Simulation summary

r2SCAN run on low-density a-InGaZnO4 (ρ = 5.53 g/cm³), O atom (bonded to 1 In, 1 Ga and 2 Zn; 3.45 Å from the defect) at an O vacancy (charge 0; the missing O was bonded to 2 In and 1 Ga; nearest metals In at 1.9 Å, In at 2.0 Å, Ga at 2.9 Å, Zn at 3.9 Å and Zn at 4.0 Å) (remark: such values missed their lab check; a learned potential made the glass) finished: NQCC C_Q for ¹⁷O = -3.07 MHz, asymmetry η_Q of the quadrupole coupling tensor = 0.63